Computed values

| crystal | case | theory | remark | result |
|---|---|---|---|---|
| pristine (010) facet of β-phase Ga2O3 | surface O atom (bonded to 4 Ga; 1.6 Å below the adsorbate-free surface's top heavy atom) beside reacted AsH3 (split into AsH2 (on Ga) and H (on O)), adsorbed at a surface density of 0.73 × 10¹⁴ per cm² | r2SCAN on r2SCAN+rVV10 geometries | the surface is metastable, as it has a lower form; other products may be lower | Bader charge on O in the ground state -1.30 e; Bader charge on core-ionised O, counting the hole's positive charge -0.81 e |
| pristine copper (111) substrate | O atom (bonded to C and Sn) of intact adsorbed Sn(OMe)4, adsorbed at a surface density of 1.14 × 10¹⁴ per cm² | r2SCAN on r2SCAN+rVV10 geometries | partly dissociated, with a bond stretched by over 18%; a charge-transfer final state, so the main line may lie higher | Bader charge on core-ionised O, counting the hole's positive charge -0.71 e; adsorbate Bader electron gain in the core-hole state (overstates charge transfer) 0.68 |